First-principles data

V2Pd in P4/nmm; PBEsol+DMFT; largest lasting moment of a d shell in the paramagnet: 0.287 μB; largest instantaneous moment of a d shell: 1.956 μB; mass enhancement of the quasiparticles: 1.274
alpha-Zn3V2O8; PBEsol+DMFT; largest lasting moment of a d shell in the paramagnet: 0.000 μB; largest instantaneous moment of a d shell: 1.477 μB